Simulation summary

monoclinic La2CuSiN [P2_1/m]; DFT-r2SCAN; per-atom electron population of the occupied La(5d) states 1.8; EF-referenced center of mass of the occupied La 5d partial DOS -2.44 eV; per-atom electron population of the occupied La(4f) states 0.2; EF-referenced center of mass of the occupied La 4f partial DOS -2.03 eV; per-atom electron population of the occupied Cu(3d) states 9.6; EF-referenced center of mass of the occupied Cu 3d partial DOS -3.49 eV
La2FeCo2 [Immm]; DFT-r2SCAN; per-atom electron population of the occupied La(5d) states 2.5; EF-referenced center of mass of the occupied La 5d partial DOS -1.91 eV; per-atom electron population of the occupied La(4f) states 0.2; EF-referenced center of mass of the occupied La 4f partial DOS -1.33 eV; per-atom electron population of the occupied Fe(3d) states 6.7; EF-referenced center of mass of the occupied Fe 3d partial DOS -2.68 eV
Cu2CdGeSe2S2 [Fmm2]; DFT-r2SCAN; per-atom electron population of the occupied Cu(3d) states 9.8; Cu 3d-band center vs. VBM (occupied states) -1.86 eV; per-atom electron population of the occupied Cd(4d) states 10; Cd 4d-band center vs. VBM (occupied states) -8.98 eV; per-atom electron population of the occupied Ge(4s) states 1.3; Ge 4s-band center vs. VBM (occupied states) -10.47 eV
rhombohedral Na4La3BiS8 [R-3m]; r²SCAN+rVV10; per-atom electron population of the occupied S(3p) states 4.9; S 3p-band center vs. VBM (occupied states) -1.39 eV
LaRhPtIn2 [P4/nmm]; DFT-r2SCAN; per-atom electron population of the occupied La(5d) states 1.9; EF-referenced center of mass of the occupied La 5d partial DOS -2.48 eV; per-atom electron population of the occupied La(4f) states 0.2; EF-referenced center of mass of the occupied La 4f partial DOS -1.70 eV; per-atom electron population of the occupied Rh(4d) states 8.4; EF-referenced center of mass of the occupied Rh 4d partial DOS -2.23 eV
triclinic C20H25NO4 [P1]; r²SCAN+rVV10; per-atom electron population of the occupied C(2p) states 2.8; C 2p-band center vs. VBM (occupied states) -4.66 eV; per-atom electron population of the occupied H(1s) states 0.7; H 1s-band center vs. VBM (occupied states) -4.79 eV; per-atom electron population of the occupied O(2p) states 4.5; O 2p-band center vs. VBM (occupied states) -3.81 eV
monoclinic Zr2IrPd [P2_1/m]; DFT-r2SCAN; per-atom electron population of the occupied Zr(4d) states 2.9; EF-referenced center of mass of the occupied Zr 4d partial DOS -2.55 eV; per-atom electron population of the occupied Ir(5d) states 8.0; EF-referenced center of mass of the occupied Ir 5d partial DOS -3.08 eV; per-atom electron population of the occupied Pd(4d) states 9.2; EF-referenced center of mass of the occupied Pd 4d partial DOS -3.82 eV
monoclinic K5AmO5 [C2/m]; DFT-r2SCAN; per-atom electron population of the occupied O(2p) states 5.0; O 2p-band center vs. VBM (occupied states) -1.92 eV